When monoclinic TaBiBa₂O₆ ((001) biaxial strain, ε = +0.5%) is calculated with GGA-PBEsol, the elastic strain energy is 0.401 meV per atom and the half-trace of the in-plane stress tensor (compression negative) is 0.924 GPa.